Simulation summary

* Mg₃VRh₄ (space group R3̄m), iron atom occupying a rhodium lattice site (Fe_Rh) (next to 7 Mg, 6 Rh and 1 V), substitution level 1/16: HSE06 hybrid DFT average DOS within approximately ±0.4 eV of the Fermi level 0.363 states/eV per atom
* Nb₃WMo₂ (space group Cmmm): r2SCAN meta-GGA average DOS within approximately ±0.4 eV of the Fermi level 0.684 states/eV per atom
* BaIr₂Ga₃ (space group Cmcm), indium atom occupying a gallium lattice site (InGa) (6-fold site), substitution level 1/12: r2SCAN meta-GGA average DOS within approximately ±0.4 eV of the Fermi level 0.406 states/eV per atom
* IrCoNi4Al6 (space group I4mm): HSE06 hybrid DFT average DOS within approximately ±0.4 eV of the Fermi level 0.323 states/eV per atom
* Hf₂TiNbSi₈ (space group Pm), zirconium atom occupying a hafnium lattice site (ZrHf) (site 1 of 2), substitution level 1/4: DFT (PBEsol) average DOS within approximately ±0.4 eV of the Fermi level 0.365 states/eV per atom
* NiZn₆ (space group Cmcm), neutral zinc vacancy (VZn) (next to 2 Ni and 9 Zn), 28-atom supercell: r2SCAN+rVV10 average DOS within approximately ±0.4 eV of the Fermi level 0.296 states/eV per atom
* Ru5Co7 (space group P3m1): r2SCAN meta-GGA average DOS within approximately ±0.4 eV of the Fermi level 0.946 states/eV per atom, spin polarization ratio near the Fermi energy -26.59 %, max. atomic spin moment m_s 1.992 μ_B
* ZrTiCu (space group P4/nmm): DFT (PBEsol) average DOS within approximately ±0.4 eV of the Fermi level 0.925 states/eV per atom, Voigt–Reuss–Hill shear modulus 42.45 GPa, Hill-averaged Young's modulus 114.0 GPa, second-order elastic constant C11 150.6 GPa, second-order elastic constant C12 106.9 GPa, second-order elastic constant C13 92.07 GPa
* Zr₄CoCu₃ (space group Pmm2): DFT-LDA average DOS within approximately ±0.4 eV of the Fermi level 1.011 states/eV per atom
* PtPd₁₂Bi₃ (space group P4/mmm), neutral platinum-on-palladium antisite defect (PtPd) (site 2 of 5), 32-atom supercell: r2SCAN meta-GGA average DOS within approximately ±0.4 eV of the Fermi level 0.698 states/eV per atom
* LiIrF₆ (space group R3̄), sodium atom occupying a lithium lattice site (NaLi), substitution level 1/4: DFT (PBEsol) average DOS within approximately ±0.4 eV of the Fermi level 0.520 states/eV per atom, spin polarization ratio near the Fermi energy -91.64 %, total magnetic moment per cell 8 μ_B, max. atomic spin moment m_s 0.988 μ_B
* Ba₂Ga₃Si (space group Fmmm), neutral gallium-on-silicon antisite defect (GaSi), 24-atom supercell: DFT-LDA average DOS within approximately ±0.4 eV of the Fermi level 0.560 states/eV per atom